B3LYP-D4/C-PCM run on the intermediate in the aqueous cleavage of the Si-O bond of Si(C(CH3)3)(OH)2-OSiH3 (a cluster model of a low-k film or a silane's monolayer) by acid hydrolysis with H3O⁺, 3 further explicit waters, etchant at 1 mol/L, associative path; at this point: adduct finished: distance between the central Si and the leaving O = 1.892 Å
ωB97X-D3(BJ) run on product complex of the gas-phase ligand exchange Ni(dmap)2 + Si2H6 → NiH(dmap) + CH3N(CH3)CH2CH(CH3)OSiH2SiH3, singlet; dmap: 1-dimethylamino-2-propoxide finished: Si-O internuclear distance for the bond formed in going from reactants to products = 1.65 Å, Mayer bond order (MBO) of the Si–O bond created during the reaction = 1.09
B3LYP-D4/C-PCM run on second transition state in the aqueous cleavage of the Si-O bond of Si(OH)3-OAs(OH)2 (a cluster model of arsenic-doped oxide) by H2F3⁻, 3 further explicit waters, etchant at 1 mol/L, associative path; at this point: H transfer finished: distance between the central Si and the leaving O = 1.820 Å, abs(ν_imag) = 659 cm-1
B3LYP-D4/C-PCM run on second transition state of Si-O bond rupture in the wet etching of SiO2 by aqueous HF2⁻ (cluster model Si(OSiH3)F2-OSiH3), 4 further explicit waters, etchant at 1 mol/L, associative path; at this point: Si-F forms and H transfer finished: distance between the central Si and the leaving O = 1.721 Å, abs(ν_imag) = 59 cm-1, interatomic distance r(Si-F) for the developing bond = 2.609 Å, ∠(forming bond, bond to LG) = 82 deg
ωB97X-D3(BJ) run on the gas-phase silylation Ir(acac)(CO)2 + Si2Cl6 → Ir(SiCl3)(CO)2 + SiCl3OC(CH3)(CHC(CH3)(O)), acac: acetylacetonate (remark: an atom bridges the metal and another atom in the product) finished: Si-O distance (new bond, second product) = 1.72 Å, Mayer bond order (MBO) of the newly formed Si–O bond in the second product = 1.65, Hirshfeld atomic charge of Si in the second reaction product = 0.38 e
B3LYP-D4/C-PCM run on intermediate in the aqueous cleavage of the Si-O bond of Si(OSiH3)3-OSiH3 (a cluster model of SiO2) by OH⁻ with N(CH3)4⁺, 3 further explicit waters, etchant at 1 mol/L, its parts already together, associative path; at this point: adduct finished: distance between the central Si and the leaving O = 1.777 Å